Computed values

* gas-phase dissociative ionization e⁻ + Rh(Me-amd)(CO)2 → Rh(CO)2⁺ + Me-amd + 2 e⁻, Me-amd: N,N'-dimethylacetamidinato: ωB97M-V//ωB97X-D3(BJ) (remark: not checked against measurements; a ground state's spin is unsure) thermochemical onset at 0 K 11.45 eV
* individual rhodium atom on otherwise adsorbate-free NiSi(010) (Pnma indexing, smallest lattice constant b): rev-vdW-DF2 (remark: the same calculation in r2SCAN+rVV10 missed its lab check on barriers; the thin slab distorts; the surface is metastable, as it has a lower form) E$_{d}$ (hopping, second easiest direction) 2.778 eV
* B4C in Cm, Sn on C's site, on the 2a site with 6 B neighbours at a mean 1.74 Å: DD-RSH-CAM (1+/0) CTL above the VBM 0.24 eV, (1+/0) CTL below the CBM 3.77 eV, (0/2-) CTL above the VBM 3.62 eV, (0/2-) CTL below the CBM 0.39 eV
* near-interfacial V_O defect with one F atom added, a-HfO$_{2}$ on a-InGa$_{3}$Zn$_{2}$O$_{8}$, depth in a-HfO$_{2}$ = 5.8 Å, relative to interface 1: r2SCAN (remark: one site in one model; a lower structure may be missing; not checked against measurements) passivation reaction energy referenced to F$_{2}$ molecules, with the Fermi level at mid-gap of amorphous InGa$_{3}$Zn$_{2}$O$_{8}$ (negative = exothermic) -3.38 eV, passivation reaction energy at the midgap Fermi level of amorphous InGa$_{3}$Zn$_{2}$O$_{8}$, HF consumed and 1/2 H$_{2}$ formed (negative if exothermic) -0.56 eV
* the gas-phase dissociation PS2 → PS + S: PBE0-D3(BJ)//ωB97X-D3(BJ) (remark: not checked against measurements) bond cleavage energy at 0 K 3.35 eV
* isolated neutral F–Sb atom pair, b = 0 trajectory on the lowest electronic state found, as a function of relative translational energy: scalar-relativistic ωB97M-V (remark: not checked against measurements) distance of closest approach at 1 eV 1.483 angstrom, distance of closest approach at 3 eV 1.434 angstrom, distance of closest approach at 10 eV 1.323 angstrom, distance of closest approach at 30 eV 1.164 angstrom, distance of closest approach at 100 eV 0.943 angstrom, distance of closest approach at 300 eV 0.704 angstrom
* BH$_{3}$/Ru(10-11) adsorption system: rev-vdW-DF2 change in zero-point vibrational energy (ZPVE) upon adsorption 0.03 eV, net QTAIM charge on the adsorbate -0.29 e, work function change upon adsorption at one adsorbate per 0.93 nm² -0.11 eV, highest-frequency harmonic mode of the adsorbate 2003 cm^-1
* a free-standing (001) film of 2 cation layers cut from polar orthorhombic (Pca21) HfO2, polar axis c, with 1 × (F⁻ added on the positive face and O replaced by F on the negative face) per 26 Å² cell, faces named by its polarization as cut: PBEsol on r2SCAN+rVV10 geometries (remark: not checked against measurements; the film left that phase as it relaxed, and what it became depends on the search; rough, as the bare film leaves this phase) ΔE$_{rxn}$ per surface charge pair for bare slab + HF → modified slab + H$_{2}$O -1.676 eV
* anatase TiO$_{2}$ supercell of 8 formula units with 2 Ti replaced by Al and 2 H added interstitially, lowest-energy configuration found, zero stress, space group P21: r2SCAN+rVV10 (remark: not checked against measurements) effective coordination number of Al 5.8, maximum deviation of aluminum from its ideal crystallographic position 0.09 angstrom, maximum deviation of oxygen from its ideal crystallographic position 0.51 angstrom, mean bond distance around H 0.986 angstrom, d$_{min}$ of H bonds 0.986 angstrom, effective coordination number of H 1
* gaseous RuO2Cl2, name: dichlorodioxoruthenium: B2GP-PLYP-D3(BJ)//ωB97X-D3(BJ) (remark: not checked against measurements; spin-contaminated) IP_ad 11.02 eV
* CH occupying one Se site in an unsupported 1T-phase PtSe$_{2}$ monolayer: rev-vdW-DF2 (remark: such values missed their lab check) (1+/0) CTL above the VBM -0.16 eV, (1+/0) CTL below the CBM 1.46 eV, CTL (+1/0) w.r.t. vacuum -6.02 eV, (0/1-) CTL above the VBM 0.62 eV, (0/1-) CTL below the CBM 0.68 eV, CTL (0/-1) w.r.t. vacuum -5.24 eV
* polar orthorhombic (Pca21) HfO2 with Al on 12.5% of the cation sites, Ti on 6.25% of the cation sites and compensating vacancies on 3.12% of the O sites, stress-free, one quasi-random Hf26Al4Ti2O62 cell: r2SCAN (remark: not checked against measurements; the polar phase is strongly distorted; uncertain, as one strain is very soft) polycrystalline bulk modulus in the Hill approximation 158 GPa, shear modulus (Voigt–Reuss–Hill average) 68 GPa
* α-Si$_{3}$N$_{4}$, Zn in an interstitial position: r2SCAN with HSE06 band edges (remark: a lower state may be missing; such peaks were too low in GaN) peak photon energy emitted if electron capture by the +2 charge state is radiative 2.33 eV
* H2O adsorbed on hydroxylated bixbyite Y2O3(111), with 3.1 bridging OH per nm², coverage 0.52 per nm², intact: RPA+rSE@PBEsol//r2SCAN+rVV10 (remark: not checked against measurements; at best metastable, as a reacted form is lower in r2SCAN+rVV10; a bond of the surface opens) E$_{slab}$+ads − E$_{slab}$ − E$_{ads}$,free -0.99 eV
* o-Hf$_{0.5}$Zr$_{0.5}$O$_{2}$ (Pca2₁, polar), (001) film, equibiaxial strain -2%, one SQS realization (Hf$_{16}$Zr$_{16}$O$_{64}$), lowest unconstrained path found for polarization switching in 32 f.u.: r2SCAN+rVV10 volume per cation at the transition state 32.70 Å³, calculated bandgap (at the transition state) 4.60 eV
* dried a-SiO$_{2}$ slab with a free OH coverage of 1.4 nm⁻² and strained Si exposed at the surface, surface Si atom (bonded to 4 O, and to O of the adsorbate; 1.5 Å below the adsorbate-free surface's top heavy atom) beside intact adsorbed CF3COOH, adsorbate coverage of 0.69 per nm²: r2SCAN on r2SCAN+rVV10 geometries (remark: one small patch, and a learned potential made the glass; the surface is metastable, as it has a lower form; at best metastable, as a reacted form is lower) Si Bader charge (ground state) 3.23 e, net Bader charge of the core-ionized silicon atom, core-hole charge included 3.35 e